{"formula": "CaMg30MnO32", "sg": "P4/mmm", "xc": "r²SCAN+U", "cell volume per atom [Å³/atom]": 9.5}
{"formula": "LaCuPb", "sg": "P63/mmc", "xc": "r2SCAN", "ω_p [eV]": 1.99, "root-mean-square Fermi velocity [×10⁵ m/s]": 4.96, "electrical resistivity times electron MFP [×10⁻¹⁶ Ω m²]": 65.9, "minimum plasma frequency [eV]": 1.35, "largest intraband plasma frequency [eV]": 2.24, "electrical resistivity times electron mean free path (ρ·λ) for transport along the best axis [×10⁻¹⁶ Ω m²]": 53.4}
{"formula": "tetragonal Rh₂NiGa", "sg": "P4/mmm, tetragonal", "xc": "r2SCAN", "cell volume per atom [Å³/atom]": 13.0}
{"formula": "cubic Sn(SeO₃)₂", "sg": "Pa3̄, cubic", "xc": "r2SCAN", "electric field gradient (EFG) V_zz at tin nuclei [×10²¹ V/m²]": 1.02, "asymmetry parameter of the electric field gradient at Sn": 0.00, "electric field gradient (EFG) V_zz at selenium nuclei [×10²¹ V/m²]": -33.7, "asymmetry parameter of the electric field gradient at Se": 0.00, "electric field gradient (EFG) V_zz at oxygen nuclei [×10²¹ V/m²]": 14.4, "asymmetry parameter of the electric field gradient at O": 0.39}
{"formula": "monoclinic SrPd₂Sb₂", "sg": "P2₁/m, monoclinic", "case": "121Sb Mössbauer resonance", "xc": "r2SCAN", "mean IS (vs. InSb) [mm/s]": 0.23}
{"formula": "orthorhombic Cs₃PbBi₂", "sg": "Ibam, orthorhombic", "xc": "r²SCAN+rVV10", "imaginary part of the interband dielectric function at 3 eV": 7.6, "imaginary part of the interband dielectric function at 5 eV": 3.9}
{"formula": "DyCu2In", "sg": "Fm-3m", "xc": "r2SCAN", "σ_abs/V for a small spherical nanoparticle in water at λ = 400–700 nm [μm²/μm³]": 17, "σ_abs/V for a small spherical nanoparticle in water at λ = 700–1350 nm [μm²/μm³]": 6.8}
{"formula": "monoclinic SrRuAl₁₁", "sg": "C2/m, monoclinic", "xc": "r2SCAN", "electric field gradient (EFG) V_zz at strontium nuclei [×10²¹ V/m²]": -1.73, "asymmetry parameter of the electric field gradient at Sr": 0.74, "Sr quadrupolar coupling magnitude [MHz]": 12.8, "Sr NQR frequency ν_NQR (highest line) [MHz]": 2.03, "electric field gradient (EFG) V_zz at ruthenium nuclei [×10²¹ V/m²]": 0.90, "asymmetry parameter of the electric field gradient at Ru": 0.71}
{"formula": "Cs4(O2)F3", "sg": "C2/c", "xc": "r²SCAN+rVV10", "computed E_g^dir [eV]": 0.92}
{"formula": "monoclinic Ba₄GdPd₃O₁₂", "sg": "C2/m, monoclinic", "xc": "r2SCAN", "cell volume per atom [Å³/atom]": 14.9}
{"formula": "triclinic Ba₈Sr₂In", "sg": "P1̄, triclinic", "xc": "r2SCAN", "net spin moment [μB/atom]": 0.00}
{"formula": "tetragonal CuMnFeS₄", "sg": "P4₁22, tetragonal", "xc": "HSE06", "computed E_g^dir [eV]": 0.78}
{"formula": "trigonal AlPaTiO₆", "sg": "P3̄1c, trigonal", "xc": "r2SCAN", "computed bandgap energy [eV]": 3.19}
{"formula": "monoclinic Y₆C₂Se₂S", "sg": "C2/m, monoclinic", "xc": "r2SCAN", "remark": "metallic, and in good metals electrons carry most of the heat", "Pugh ratio (K/G)": 1.46, "longitudinal wave speed c_L [km/s]": 5.69, "transverse sound velocity [km/s]": 3.41, "average elastic wave velocity v_m [km/s]": 3.77, "θ_D [K]": 400, "amorphous limit of the lattice thermal conductivity [W m-1 K-1]": 0.88}
{"formula": "orthorhombic Ba₄AlSbO₈", "sg": "Cmmm, orthorhombic", "xc": "r²SCAN with spin–orbit coupling", "spin splitting ΔE_VB [meV]": 0.00, "k-linear spin-splitting coefficient of the valence band [eV Å]": 0.00, "conduction-band spin splitting Δ_c [meV]": 0.00, "SOC-induced spin-splitting parameter α (conduction band) [eV Å]": 0.00}
{"formula": "CsZn2Br5", "sg": "P21/m", "xc": "r²SCAN+rVV10", "m_e* (DOS) [m0]": 0.39, "CB effective density of states at 300 K [per cm³]": 6.1e+18, "energy difference between the first and second conduction bands [eV]": 0.26, "m_h [m0]": 2.6, "valence band DOS mass [m0]": 4.0, "effective valence band density of states (300 K) [per cm³]": 2e+20}
{"formula": "CoSbS", "sg": "P213", "xc": "r2SCAN", "average atomic basin volume of cobalt from Bader analysis [Å^3]": 11.5, "average atomic basin volume of antimony from Bader analysis [Å^3]": 19.9, "average atomic basin volume of sulfur from Bader analysis [Å^3]": 18.2}
{"formula": "NpH2Br8", "sg": "C2/m", "xc": "r²SCAN+rVV10", "electric field gradient (EFG) V_zz at hydrogen nuclei [×10²¹ V/m²]": 1.98, "asymmetry parameter of the electric field gradient at H": 0.01, "H quadrupolar coupling magnitude [MHz]": 0.137, "H NQR frequency ν_NQR (highest line) [MHz]": 0.103}
{"formula": "tetragonal LaNi₂GeAs", "sg": "P4/nmm, tetragonal", "xc": "r2SCAN", "λ at the reflectance dip [nm]": 670, "R at the reflectance dip [%]": 42}
{"formula": "orthorhombic VFe₄Rh", "sg": "Cmmm, orthorhombic", "xc": "r2SCAN", "magnetisation μ_0M [T]": 1.47, "Fermi-level spin polarization [%]": -21}
{"formula": "Ag2CuSiSe4", "sg": "I-4", "xc": "r2SCAN", "shear modulus [GPa]": 12.8, "Young's modulus E [GPa]": 35.8, "Poisson's ratio (μ)": 0.40, "ρ_calc [g/cm3]": 5.54, "bulk modulus [GPa]": 60.6, "universal anisotropy index A^U": 1.4}
{"formula": "rhombohedral Hf₂BiAs", "sg": "R3m, rhombohedral", "xc": "r2SCAN", "As quadrupolar coupling magnitude [MHz]": 4.65, "As NQR frequency ν_NQR (highest line) [MHz]": 2.33}
{"formula": "tetragonal BiUTe", "sg": "P4/nmm, tetragonal", "xc": "r²SCAN+rVV10", "average atomic basin volume of bismuth from Bader analysis [Å^3]": 31.2, "average atomic basin volume of uranium from Bader analysis [Å^3]": 23.6, "average atomic basin volume of tellurium from Bader analysis [Å^3]": 36.9}
{"formula": "CuNi2(PO4)2", "sg": "P-1", "xc": "r²SCAN+U", "2p orbital population per O atom (occupied states)": 5.1, "mean energy of the filled oxygen 2p states measured from the valence band edge [eV]": -3.26}